Computed values

| Crystal | Symmetry | System | Method | Remark | Result |
|---|---|---|---|---|---|
| Cd2 Zn1 | P63/mmc | at 6 GPa | PBEsol | - | volume 18 Å3/atom |
| Fe1 Li1 P1 | P4/nmm | +1.5% uniaxial strain along [001] | LDA (VWN) | - | mean density of states in a window of roughly ±0.2 eV centred on EF 0.509 states/eV per atom |
| Cd7Si | P4/mmm | -0.5% uniaxial strain along [001] | PW91 | - | calculated band-gap energy 0.0 eV |
| Ru1 Ti1 | Pm-3m | on the lattice of RuAl | r2SCAN | - | mean density of states in a window of roughly ±0.2 eV centred on EF 0.230 states/eV per atom; mean carrier speed at the Fermi energy 8.111 10⁵ m/s |
| Cd1 Mn1 Te2 | Cmmm | +2% biaxial strain in the (100) plane, other dimensions held | PBE | - | average nearest-neighbor distance 3.001 angstrom; d_min(Mn–first shell) 3.000 angstrom; largest Mn–ligand distance in the first coordination shell 3.053 angstrom |
| Hf1 Se1 Te1 | - | two-dimensional structure, on the lattice of VSeTe | PBEsol | doubtful | work function 4.8 eV |
| Ba2 Cu3 La1 O7 | Pmmm | - | r2SCAN | - | largest O–ligand distance in the first coordination shell 1.981 angstrom |
| h-BN | P63/mmc | -4.5% biaxial strain in the (0001) plane, other dimensions held | GFN1-xTB (tight binding) | - | strain energy per atom 144.9 meV/atom; ⟨σ∥⟩ (tension positive) -63.34 GPa |